DFT results

HSEsol predicts that HfPdCu in I4mm has a N(E) within ~0.2 eV of E_F of 0.287 states/eV per atom and a Fermi velocity averaged over the Fermi surface of 6.510 10⁵ m/s.